Task: estimate the rev-vdW-DF2 result for the (100) surface of LuCu2Si2 [I4/mmm] (7.7 Å film) (remark: doubtful: it includes the strain energy of another functional's geometry).
Answer: surface energy σ 1.87 J m-2

Q: What does r2SCAN meta-GGA give for the (100) surface of BaAg3Sn [I4mm] (7.4 Å film)?
A: The surface energy σ is 0.73 J m-2.

Q: What does WC give for a (100)-oriented surface of CuMg4Rh [No. 97] (film 9.5 angstroms in thickness) (remark: doubtful: it includes the strain energy of another functional's geometry)?
A: The surface energy σ is 1.50 J m-2.

Q: What does DFT (PBEsol) give for a (100)-oriented surface of CrP2 (chromium diphosphide) [No. 12] (film 7.1 angstroms in thickness)?
A: The surface energy σ is 1.75 J m-2.

Task: estimate the r2SCAN meta-GGA result for a (11-20)-oriented surface of CuSiY [No. 194] (film 6.1 angstroms in thickness).
Answer: surface energy σ 1.80 J m-2

Task: estimate the r2SCAN meta-GGA result for the (10-10) surface of Mg3La3Ir2Au [P-62m] (19.6 Å film).
Answer: surface energy σ 0.91 J m-2

Q: What does EAM (force field) give for a (0001)-oriented surface of MoNi3Pt3 [No. 176] (film 6.4 angstroms in thickness)?
A: The surface energy σ is 2.20 J m-2.

Task: estimate the DFT-LDA result for a (010)-oriented surface of IrPZr2 [No. 11] (film 3.8 angstroms in thickness) (remark: doubtful: it includes the strain energy of another functional's geometry).
Answer: surface energy σ 2.30 J m-2

Task: estimate the optB88-vdW result for a (11-20)-oriented surface of PSr2 [No. 166] (film 8.8 angstroms in thickness) (remark: doubtful: it includes the strain energy of another functional's geometry).
Answer: surface energy σ 0.64 J m-2

Task: estimate the DFT (PBEsol) result for a (100)-oriented surface of BiYZr [No. 129] (film 8.6 angstroms in thickness).
Answer: surface energy σ 1.36 J m-2

Q: What does TM give for a (100)-oriented surface of CsSe3Sn [No. 2] (film 17.7 angstroms in thickness) (remark: doubtful: it includes the strain energy of another functional's geometry)?
A: The surface energy σ is 0.20 J m-2.

Q: What does r2SCAN+SOC give for a (10-10)-oriented surface of BiCs2F6 [No. 164] (film 16.8 angstroms in thickness) (remark: doubtful: it includes the strain energy of another functional's geometry)?
A: The surface energy σ is 0.17 J m-2.

Q: What does HSE06 hybrid DFT give for a (110)-oriented surface of Mo2NbTa [No. 123] (film 6.8 angstroms in thickness) (remark: doubtful: it includes the strain energy of another functional's geometry)?
A: The surface energy σ is 3.06 J m-2.

Task: estimate the DFT (PBEsol) result for a (11-20)-oriented surface of FeO6RuSr [No. 149] (film 5.0 angstroms in thickness).
Answer: surface energy σ 0.74 J m-2

Task: estimate the r2SCAN meta-GGA result for the (11-20) surface of In3Al2N2P3 [R3m] (5.7 Å film).
Answer: surface energy σ 0.95 J m-2

Task: estimate the r2SCAN meta-GGA result for a (100)-oriented surface of CaLaZn [No. 107] (film 5.4 angstroms in thickness).
Answer: surface energy σ 0.88 J m-2